DFT results

r2SCAN ΔSCF predicts that an O atom (neighbours In at 2.05 Å (which has 5 O), Zn at 2.09 Å (5 O), In at 2.11 Å (5 O), In at 2.45 Å (6 O)) in amorphous InGaZnO4 (cooled at 270 K/ps) (defect-free, quenched sample 6) (remark: not checked against measurements; a learned potential made the glass) has a core-level O 1s binding-energy shift (relative to its element's mean in the defect-free film) of -0.47 eV.